Computed values

LDA predicts that TiO₂ (anatase, 16 f.u.) with Ti partially replaced by 1 Mg and 1 W (lowest-energy ordering found, stress-free Pmm2 structure, ideal anatase setting with a ≤ b) (remark: the same calculation in PBEsol on the r2SCAN+rVV10 structure missed its lab check) has a high-frequency dielectric constant along a of 6.59, an ε∞ along b of 6.51 and an ε∞ along c of 5.94. PBEsol on r²SCAN+rVV10 geometries gives a perovskite-type BaTiO₃/BaZrO₃ superlattice with (110) interfaces (repeat unit of 1 then 1 cation planes, zero applied stress, space group P4mm, axes a ≤ b of the pseudocubic cell) (remark: this method missed its lab check) a high-frequency dielectric constant along a of 5.48, an ε∞ along b of 5.48 and an ε∞ along c of 5.07. LDA predicts that the Ruddlesden–Popper (RP) compound Sr₅Zr₄O₁₃ (Cmc21 symmetry, no applied stress, a ≤ b in the frame of the ideal RP cell) (remark: the same calculation in PBEsol on the r2SCAN+rVV10 structure missed its lab check) has a high-frequency dielectric constant along a of 4.51, an ε∞ along b of 4.51 and an ε∞ along c of 4.46. PBEsol on r²SCAN+rVV10 geometries predicts that NaCl-type MgO with 4 B on Mg sites and 2 vacant Mg sites in 16 formula units (lowest-energy configuration found, zero stress, space group Cm, pseudocubic axes with a ≤ b ≤ c) (remark: this method missed its lab check; the rock-salt cell is partly reconstructed) has a high-frequency dielectric constant along a of 2.83, an ε∞ along b of 2.83 and an ε∞ along c of 2.86. LDA predicts that rock-salt CaO with 8 Zn for Ca in 16 formula units (one quasi-random cell, stress-free, space group P1, pseudocubic axes a ≤ b ≤ c) (remark: the same calculation in PBEsol on the r2SCAN+rVV10 structure missed its lab check) has a high-frequency dielectric constant along a of 4.50, an ε∞ along b of 4.44 and an ε∞ along c of 4.43.